Simulation summary

HoPO4 (I41/amd)
functional: DFT (r2SCAN)
energy spacing of the two uppermost valence bands: 0.06 eV

Ba4RuRe2O12 (R-3m)
functional: r2SCAN shifted to the HSE06 gap
computed offset of the absorption onset above the band gap: 0.02 eV
lowest photon energy with direct absorption coefficient α_dir ≥ 10 μm⁻¹: 1.39 eV
linear absorption coefficient (direct transitions, 589 nm): 81 per μm
maximum theoretical PV efficiency for a 0.5-micrometer-thick absorber (direct absorption only): 31.5 %

NbCrPd6 (P4/mmm)
functional: DFT (r2SCAN)
closest Nb–Pd contact distance: 2.75 Å
nearest-neighbour Pd–Pd distance: 2.75 Å
closest Cr–Pd contact distance: 2.78 Å

CaMoN3 (C2/m)
functional: DFT (r2SCAN)
hole eff. mass (3° from a): 1.2 m_0
effective mass of holes in the b direction: 3.6 m_0
effective mass of holes at 3° to the ab-plane normal: 24 m_0

Rb3NaMn2Br8 (P-3m1)
functional: r2SCAN+U+rVV10
largest sphere-integrated spin magnetic moment: 4.37 μB

Ba2Zn2GeSi (P-6m2)
functional: DFT (r2SCAN)
imaginary dielectric function ε_2 (interband only) at 0.5 eV: 12
imaginary dielectric function ε_2 (interband only) at 0.75 eV: 9.4
imaginary dielectric function ε_2 (interband only) at 1 eV: 6.1
imaginary dielectric function ε_2 (interband only) at 1.25 eV: 16
imaginary dielectric function ε_2 (interband only) at 1.5 eV: 20
imaginary dielectric function ε_2 (interband only) at 2 eV: 12

Ca3AgIn3Sn2 (P-62m)
functional: DFT (r2SCAN)
reflectance at a wavelength of 450 nm: 54 %
reflectance at a wavelength of 550 nm: 61 %
reflectance at a wavelength of 633 nm: 65 %
reflectance at a wavelength of 650 nm: 65 %

Cs3La2DySe6 (C2/m)
functional: hybrid DFT (HSE06)
remark: 4f levels left out
computed bandgap: 2.80 eV